DFT results

[rev-vdW-DF2//r²SCAN+rVV10] cyclohexene adsorbed on α-cristobalite SiO2(101) with 4.9 single silanols per nm², coverage 0.61 per nm², intact (remark: the same calculation in r2SCAN+rVV10 missed its lab check): electronic adsorption energy ΔE_ads, exothermic negative = -0.56 eV